Simulation summary

formula; space group; functional; remark; formation energy [eV per atom]
AlTi3C; Pm-3m; r2SCAN; -; -0.69
InMg5Si; P4/mmm; r²SCAN+D3(BJ); -; -0.06
CuSiNS; P63mc; LDA; -; 0.38
CdAlPSe; R3m; PET-OMat-S (machine-learned potential); -; -0.56
MgHfN2; I41/amd; WC; -; -1.82
BeCsAs; C2/m; vdW-DF3-opt1; -; -0.50
ZnCuLa2Si2; P-6m2; PET-OMAD-S (machine-learned potential); -; -0.61
Cu3YCa2; P4/mmm; optB88-vdW; -; -0.22
GaCu2BSe4; I-4; LDA; -; -0.29
Ga2ZnTa; P4/mmm; r2SCAN; -; -0.09
TaZr2Si6; C222; PBEsol; -; -0.63
La3As2P; P-3m1; HSE06; -; -1.81
AuAg3Ta6; Amm2; PET-OMat-S (machine-learned potential); -; 0.08
CrRb2H5; P4/mmm; HSE06; not the ground state; -0.21
Au4HfY; P4/mmm; WC; -; -0.74
Sc2LaSi3; P4/mmm; HSE06; -; -0.53
IrCo5Sc2B4; Cmmm; r2SCAN; -; -0.51
TiTa5C3; R3; LDA; doubtful: it includes the strain energy of another functional's geometry; -0.64
GaNiFeMn; F-43m; TM; -; -0.25
AgIrCu; P4/nmm; PET-OMat-S (machine-learned potential); -; 0.26
PtTi2Si2; Immm; AM05; -; -0.92
Hf2LaKO6; P4/mmm; PBEsol; -; -3.38
LaYSnSe; R3m; LDA; -; -1.36
VSCl; C2/m; r²SCAN+D3(BJ); doubtful; -1.46
TaBiO4; I41/a; HSE06; -; -2.18
Al7P4As2Sb; R3m; HSE06; doubtful: it includes the strain energy of another functional's geometry; -0.60
SnRh3; Pm-3m; TPSS; -; -0.30
RuNbVTa; Imma; HSE06; -; -0.31
ordered CdS0.5Se0.5; P-4m2; PBEsol; -; -0.59
Fe2InPb; Imm2; PBEsol; -; 0.18
AlGa2InAs4; I-42m; rVV10; -; -0.32
Cd2CaO3; P-3m1; r2SCAN; -; -1.94